crystal & space group & method & result \\
\hline
EuGaGe & P63/mmc & r2SCAN & average Bader volume of Eu 20.9 Å3; average Bader volume of Ga 21.1 Å3; average Bader volume of Ge 27.3 Å3 \\
tetragonal LiY₂AlO & P4/mmm & r2SCAN & average Bader volume of Li 3.5 Å3; average Bader volume of Y 17.2 Å3; average Bader volume of Al 39.9 Å3; average Bader volume of O 15.2 Å3 \\
tetragonal Sr₂Zn₃GaGe₄ & P4̄m2 & r2SCAN & average Bader volume of Sr 19.1 Å3; average Bader volume of Zn 16.9 Å3; average Bader volume of Ga 18.9 Å3; average Bader volume of Ge 24.6 Å3 \\
trigonal Li₃LaP₂ & P3̄m1 & r2SCAN & average Bader volume of Li 3.6 Å3; average Bader volume of La 22.2 Å3; average Bader volume of P 37.1 Å3 \\
orthorhombic Sc₆PtGa₂ & Immm & r2SCAN & average Bader volume of Sc 15.0 Å3; average Bader volume of Pt 40.1 Å3; average Bader volume of Ga 27.8 Å3 \\
monoclinic Ag₂SiTe₃ & P2₁/c & r2SCAN+rVV10 & average Bader volume of Ag 22.2 Å3; average Bader volume of Si 16.5 Å3; average Bader volume of Te 37.1 Å3 \\
Sc6SnP2Se3 & C2/m & r2SCAN & average Bader volume of Sc 11.4 Å3; average Bader volume of Sn 34.0 Å3; average Bader volume of P 28.5 Å3; average Bader volume of Se 30.0 Å3 \\
tetragonal Y₂Cu₄Ga₃Al & P4̄m2 & r2SCAN & average Bader volume of Y 15.9 Å3; average Bader volume of Cu 18.0 Å3; average Bader volume of Ga 18.0 Å3; average Bader volume of Al 10.7 Å3 \\